DFT results

Compound & Symmetry & System & Method & Result \\
\hline
CuNiPdSi$_3$Y$_3$ & P$\bar{6}$ & +2.4% biaxial strain in the (0001) plane & DFT-PBEsol & density of states within about 0.2 eV of the Fermi level 0.329 states/eV per atom; energy relative to the unstrained cell 9.273 meV/atom; mean in-plane stress, positive in tension 3.587 GPa \\
blue gold (AuIn$_2$) & - & +1.5% uniaxial strain along [111] & DFT-HSE06 & density of states within about 0.2 eV of the Fermi level 0.305 states/eV per atom; mean Fermi velocity 13.71 10⁵ m/s \\
lanthanum tin carbide (La$_3$SnC$_2$) & I4/mmm & - & HSE12 & density of states within about 0.2 eV of the Fermi level 0.185 states/eV per atom \\
copper zinc silicide (Cu$_2$ZnSi$_2$) & C2/m & - & WC & density of states within about 0.2 eV of the Fermi level 0.294 states/eV per atom \\
VPd6Au2 & C2/m & - & HSE12s & density of states within about 0.2 eV of the Fermi level 0.360 states/eV per atom; spin polarisation near the Fermi level -36.22 %; largest spin moment on one atom 2.504 μB \\
Y5CoLi4 & P4/mmm & - & DFT-PBEsol & density of states within about 0.2 eV of the Fermi level 1.125 states/eV per atom; spin polarisation near the Fermi level -2.84 %; largest spin moment on one atom 0.907 μB \\
SeSiV & P4/nmm & on the lattice of NbSiSe & mBEEF & density of states within about 0.2 eV of the Fermi level 0.453 states/eV per atom \\
chromium germanide (Cr$_3$Ge) & Pm$\bar{3}$n & - & r²SCAN+SOC & density of states within about 0.2 eV of the Fermi level 0.717 states/eV per atom \\
Co3Ru2 & P4/mmm & - & PBEsol+SOC & density of states within about 0.2 eV of the Fermi level 1.392 states/eV per atom; largest spin moment on one atom 1.714 μB; largest orbital moment on one atom, in size 0.073 μB \\
strontium zinc gallium silicide (Sr$_2$Zn$_3$Ga$_4$Si) & P$\bar{4}$m2 & - & DFT-PBEsol & density of states within about 0.2 eV of the Fermi level 0.296 states/eV per atom \\
scandium indium silicide (ScInSi$_2$) & P$\bar{3}$m1 & on the lattice of ScAlSi2 & DFT-PBEsol & density of states within about 0.2 eV of the Fermi level 0.304 states/eV per atom \\
Nb8Mn & I4/mmm & - & r²SCAN+rVV10 & density of states within about 0.2 eV of the Fermi level 1.131 states/eV per atom \\